DFT results

MACE-MPA-0 (machine-learned potential) run on ZrGe3O8 (P2/c, no. 13), P2/c site ordering, fraction of unlike pairs = 50% finished: ΔHf = -2.10 eV per atom
PET-MAD-S 1.6 (machine-learned potential) run on Pb4C3Ge (Amm2) finished: ΔHf = 1.25 eV per atom
r²SCAN run on indium bismuthide (InBi) (P6_3/mmc, no. 194) finished: ΔHf = 0.05 eV per atom
SevenNet-0 (machine-learned potential) run on ScInO3 (C2/m, no. 12) finished: ΔHf = -2.53 eV per atom
PBE run on CuCsO (Cmcm, no. 63) (remark: doubtful: it includes the strain energy of another functional's geometry) finished: ΔHf = -0.94 eV per atom
rev-vdW-DF2 run on CaLuNH2 (P-6m2) finished: ΔHf = -0.40 eV per atom
PBE run on Fe2HgCd (Fm-3m) (remark: not the ground state) finished: ΔHf = 0.55 eV per atom
MACE-MPA-0 (machine-learned potential) run on NbHfGe2O8 (P-4m2, no. 115) finished: ΔHf = -2.32 eV per atom
LDA run on GeSi11 (Pmm2, no. 25) finished: ΔHf = 0.00 eV per atom
r²SCAN+rVV10 run on palladium disulfide (PdS2) (Pbca, no. 61) (remark: doubtful: it includes the strain energy of another functional's geometry) finished: ΔHf = -0.41 eV per atom; vs experimental value: formation enthalpy -19.4 kcal/mol (298 K)
PET-MAD-S 1.6 (machine-learned potential) run on CuMgAsCl (I-4m2, no. 119) finished: ΔHf = -0.57 eV per atom
r²SCAN run on Ta2LaCeSe2 (P4mm, no. 99) (remark: doubtful: it includes the strain energy of another functional's geometry) finished: ΔHf = -0.71 eV per atom
LAK run on Cd4SSeTe2 (P3m1, no. 156), P3m1 site ordering, fraction of unlike pairs = 30% (remark: doubtful: it includes the strain energy of another functional's geometry) finished: ΔHf = -0.71 eV per atom
LDA run on Mg2SSe (P3m1, no. 156) finished: ΔHf = -1.30 eV per atom
PET-OMat-S (machine-learned potential) run on Be4HgTe5 (I-4, no. 82) finished: ΔHf = -0.31 eV per atom
AM05 run on VTi2HfSe8 (P2, no. 3) (remark: doubtful: it includes the strain energy of another functional's geometry) finished: ΔHf = -0.81 eV per atom
r²SCAN+D4 run on BiSb3Te6 (C2/m) (remark: doubtful: it includes the strain energy of another functional's geometry) finished: ΔHf = -0.16 eV per atom
PBE run on scandium tantalate (ScTaO4) (Pnc2, no. 30) (remark: doubtful: it includes the strain energy of another functional's geometry) finished: ΔHf = -3.32 eV per atom
PBE+D3(BJ) run on GaInAsSb (Pmm2, no. 25) finished: ΔHf = -0.13 eV per atom
MACE-MPA-0 (machine-learned potential) run on PtCo3SnS2 (R-3m) finished: ΔHf = -0.12 eV per atom
LAK run on GeBi2Sb2Te7 (P3m1, no. 156) (remark: doubtful: it includes the strain energy of another functional's geometry) finished: ΔHf = -0.04 eV per atom
MACE-MPA-0 (machine-learned potential) run on GeBiSbS4 (I-4m2, no. 119) finished: ΔHf = -0.18 eV per atom
PET-OMat-S (machine-learned potential) run on Al6TaTi (P4/mmm, no. 123) finished: ΔHf = -0.36 eV per atom
vdW-DF2 run on MoWSe2Te2 (P3m1, no. 156) (remark: doubtful: it includes the strain energy of another functional's geometry) finished: ΔHf = -0.13 eV per atom